Computed values

TaSiC₂ [P3m1, No. 156] by PET-OMat-S (machine-learned potential) => lowest Γ-point phonon frequency excluding acoustic modes (imaginary reported as negative) 50.77 cm⁻¹
Li2NbBiO6 [R3] by DFT-PBEsol => lowest Γ-point phonon frequency excluding acoustic modes (imaginary reported as negative) 121.3 cm⁻¹, average high-frequency dielectric constant 5.547, static refractive index n(0) averaged over directions 2.355
Ga₃InN₄ [P4̄m2, No. 115], biaxially strained by +1.2% in the (001) plane by GFN1-xTB (tight binding) => lowest Γ-point phonon frequency excluding acoustic modes (imaginary reported as negative) 79.64 cm⁻¹
CuSnO₂ [P4mm, No. 99] by PBE+D3(BJ) => lowest Γ-point phonon frequency excluding acoustic modes (imaginary reported as negative) 147.5 cm⁻¹